Calculated properties

tetragonal PdCuPO [No. 129] by HSE06 -> bulk modulus K 46 GPa
CuAgZnGeS4 [I-4] by PET-MAD-S 1.6 (machine-learned potential) -> bulk modulus K 70 GPa
orthorhombic MgGa$_2$SiN$_4$ [No. 25] by HSE06 -> calculated E$_g$^dir 2.950 eV
orthorhombic W-Mo-Ru-Pt compound WMoRuPt [No. 40], on the lattice of NbMoRuPt by HSE06 -> density of states N(E) averaged over approximately E$_F$ ± 0.2 eV 0.437 states/eV per atom
monoclinic Zr-Nb-Al compound ZrNbAl$_6$ [No. 12] by HISS -> density of states N(E) averaged over approximately E$_F$ ± 0.2 eV 0.217 states/eV per atom
Zr2AlN [R-3m] by PET-OMAD-S (machine-learned potential) -> softest optical mode frequency at q = 0 (negative if unstable) 148.7 cm⁻¹
monoclinic InSbS$_3$ [No. 12], +1% biaxial strain in the (100) plane, other dimensions held by HSE06+D3(BJ) (remark: without LO-TO splitting) -> highest phonon wavenumber at q = 0 (without LO–TO splitting) 329 cm⁻¹
tetragonal Fe-Ag-Al compound Fe$_2$AgAl$_3$ [No. 123] by N12 -> magnetization M 0.09 μ_B/atom
CdZn3Se2Te2 [R3m], +2.25% uniaxial strain along [11-20] by r2SCAN+D3(BJ) -> strain energy per atom 2.454 meV per atom, uniaxial tensile stress (negative in compression) 1.298 GPa
tetragonal Sc-Ru-Cu compound Sc$_3$Ru$_2$Cu [No. 123], on the lattice of Ti3Ru2Cu by r2SCAN -> density of states N(E) averaged over approximately E$_F$ ± 0.2 eV 0.509 states/eV per atom, ħω_p (directional average) 5.508 eV, intraband plasma frequency ω$_p$ (E ∥ ab) 5.259 eV, Drude plasma energy ħω_p along the c axis 5.976 eV, (ρλ)_avg over directions 10.28 10⁻¹⁶ Ω m², (ρλ)_ab 10.95 10⁻¹⁶ Ω m²
monoclinic P$_2$Se [No. 11], +1.5% biaxial strain in the (001) plane by LDA (remark: without LO-TO splitting) -> highest phonon wavenumber at q = 0 (without LO–TO splitting) 445 cm⁻¹
monoclinic Ag$_2$CaCl$_4$ (silver calcium chloride) [No. 12] by PBEsol -> polycrystalline shear wave velocity 1.374 km/s, θ$_D$^el 157.4 K
orthorhombic indium orthotantalate [No. 65], +4.5% shear strain between [010] and [100] by r2SCAN+D3(BJ)-ATM -> softest optical mode frequency at q = 0 (negative if unstable) 29.71 cm⁻¹, one-third of the trace of the high-frequency dielectric tensor 4.596, static refractive index n(0) averaged over directions 2.144
In2LuAlS6 [R3] by r2SCAN+SOC -> cell volume per atom 21.3 Å3/atom
cubic VCo$_3$Te$_4$ (vanadium cobalt telluride) [No. 215] by LDA -> calculated E$_g$ 0.00 eV
rhombohedral TlFeB$_2$O$_6$ [No. 148], on the lattice of InFeB2O6 by DSH -> largest single-site spin moment (m$_{max}$) 4.399 μ_B